DFT results

r2SCAN meta-GGA predicts that Tm$_2$YbS$_4$ (Pnma) has a total spin moment including spin-orbit coupling, without the Tm 4f contribution of 0.02 μB per formula unit.